α-strontium aluminate, -1.5% biaxial strain in (010), no Poisson relaxation / revM11 / optical absorption threshold at 10 per micron: 12.59 eV / reflectance (589 nm): 3.615 % / 589 nm refractive index: 1.470 / extinction coefficient at 589 nm: 0.000 / 193 nm refractive index: 1.516 / extinction coefficient at 193 nm: 0.000; vs measured: unstrained SrAl2O4 (P21): refractive index = 1.649 (at 589 nm, least principal value)
chalcopyrite silver indium selenide, +0.8% [001] uniaxial strain / GW (G0W0 from HSE06) / optical absorption threshold at 10 per micron: 2.288 eV / reflectance (589 nm): 24.07 % / 589 nm refractive index: 2.870 / extinction coefficient at 589 nm: 0.379 / 193 nm refractive index: 2.272 / extinction coefficient at 193 nm: 1.468; vs measured: unstrained AgInSe2 (chalcopyrite, I-42d): refractive index = 2.62 (at 10600 nm)
monoclinic Au<sub>2</sub>HgSiSSe<sub>3</sub> [Cm] / r2SCAN-L / optical absorption threshold at 10 per micron: 1.940 eV / reflectance (589 nm): 35.69 % / 589 nm refractive index: 3.776 / extinction coefficient at 589 nm: 0.822 / 193 nm refractive index: 1.769 / extinction coefficient at 193 nm: 1.720
tetragonal Pb<sub>2</sub>ZnGe<sub>2</sub>O<sub>7</sub> [P-42<sub>1</sub>m] / PBEsol / optical absorption threshold at 10 per micron: 3.626 eV / reflectance (589 nm): 15.31 % / 589 nm refractive index: 2.285 / extinction coefficient at 589 nm: 0.000 / 193 nm refractive index: 1.885 / extinction coefficient at 193 nm: 1.071
orthorhombic Ba<sub>3</sub>ZnO<sub>4</sub> [Amm2] / GW (G0W0 from r2SCAN) / optical absorption threshold at 10 per micron: 4.176 eV / reflectance (589 nm): 10.24 % / 589 nm refractive index: 1.941 / extinction coefficient at 589 nm: 0.000 / 193 nm refractive index: 2.353 / extinction coefficient at 193 nm: 0.864
hexagonal MgCdZnSe<sub>3</sub> [P6<sub>3</sub>mc], under an applied pressure of 6 GPa / HSE06 / optical absorption threshold at 10 per micron: 4.035 eV / reflectance (589 nm): 16.90 % / 589 nm refractive index: 2.396 / extinction coefficient at 589 nm: 0.001 / 193 nm refractive index: 2.694 / extinction coefficient at 193 nm: 1.581
Pb3SnSe3Te [Amm2], -2% biaxial strain in the (001) plane / TASK / optical absorption threshold at 10 per micron: 1.739 eV / reflectance (589 nm): 46.53 % / 589 nm refractive index: 4.992 / extinction coefficient at 589 nm: 1.199 / 193 nm refractive index: 0.712 / extinction coefficient at 193 nm: 1.661
orthorhombic CaCu<sub>2</sub>ZrS<sub>4</sub> [I222], under an applied pressure of 3 GPa / r²SCAN / optical absorption threshold at 10 per micron: 1.737 eV / reflectance (589 nm): 32.38 % / 589 nm refractive index: 3.287 / extinction coefficient at 589 nm: 1.032 / 193 nm refractive index: 1.683 / extinction coefficient at 193 nm: 1.792
double perovskite calcium magnesium tungstate / DD-RSH-CAM / optical absorption threshold at 10 per micron: 6.173 eV / reflectance (589 nm): 10.85 % / 589 nm refractive index: 1.982 / extinction coefficient at 589 nm: 0.000 / 193 nm refractive index: 3.410 / extinction coefficient at 193 nm: 0.777
tetragonal calcium hydride fluoride [P4/nmm] / WC / optical absorption threshold at 10 per micron: 4.120 eV / reflectance (589 nm): 8.518 % / 589 nm refractive index: 1.824 / extinction coefficient at 589 nm: 0.000 / 193 nm refractive index: 1.438 / extinction coefficient at 193 nm: 0.779
triclinic Cd<sub>4</sub>Hf<sub>3</sub>SnO<sub>12</sub> [P-1], -3% [001] uniaxial strain / r²SCAN / optical absorption threshold at 10 per micron: 4.330 eV / reflectance (589 nm): 13.55 % / 589 nm refractive index: 2.165 / extinction coefficient at 589 nm: 0.000 / 193 nm refractive index: 2.591 / extinction coefficient at 193 nm: 0.955
monoclinic Hg<sub>4</sub>Se<sub>3</sub>S [Cc] / r2SCAN+D3(BJ) / optical absorption threshold at 10 per micron: 2.363 eV / 589 nm refractive index: 3.553 / 193 nm refractive index: 1.224 / extinction coefficient at 193 nm: 1.905
Ca3Ga3Sn2VO14 [P321] / HSE06 / optical absorption threshold at 10 per micron: 3.648 eV / reflectance (589 nm): 11.80 % / 589 nm refractive index: 2.047 / 193 nm refractive index: 2.047 / extinction coefficient at 193 nm: 0.695
wurtzstannite copper zinc silicon selenide, under an applied pressure of 2 GPa / PBEsol / optical absorption threshold at 10 per micron: 2.280 eV / reflectance (589 nm): 31.72 % / 589 nm refractive index: 3.546 / extinction coefficient at 589 nm: 0.326 / 193 nm refractive index: 2.013 / extinction coefficient at 193 nm: 2.191
Ag5F4I [I4/m], on the lattice of Ag5F4Br / HSE06 / optical absorption threshold at 10 per micron: 3.687 eV / reflectance (589 nm): 15.12 % / 589 nm refractive index: 2.272 / extinction coefficient at 589 nm: 0.030 / 193 nm refractive index: 1.781 / extinction coefficient at 193 nm: 1.080
hexagonal BaCdNH [P6<sub>3</sub>mc] / HSE06 / optical absorption threshold at 10 per micron: 3.248 eV / reflectance (589 nm): 22.16 % / 589 nm refractive index: 2.779 / extinction coefficient at 589 nm: 0.017 / 193 nm refractive index: 1.801 / extinction coefficient at 193 nm: 1.347